At the GGA-PBEsol level, BeHgGeTe4 [I-4, no. 82] shows a bulk modulus B0 of 35 GPa. At the r²SCAN level, Gd3Sc3TeO12 [R3] shows a bulk modulus B0 of 154 GPa. At the HISS level, Na3LuBrCl5 [P1, no. 1] shows a bulk modulus B0 of 21 GPa. At the HSE06 level, Fe2GaGe [Fm-3m, no. 225] shows a bulk modulus B0 of 221 GPa. According to BEEF-vdW, Zr2MoPd [P4/mmm] has a bulk modulus B0 of 140 GPa. At the GGA-PBEsol level, SrGa2S2Se2 [Cccm, no. 66] shows a bulk modulus B0 of 36 GPa. At the BEEF-vdW level, K2TeI4 [I4/mmm, no. 139] shows a bulk modulus B0 of 9 GPa. According to PET-MAD-S 1.6+D3(BJ) (machine-learned potential), PoTeSe4 [C2, no. 5] has a bulk modulus B0 of 20 GPa.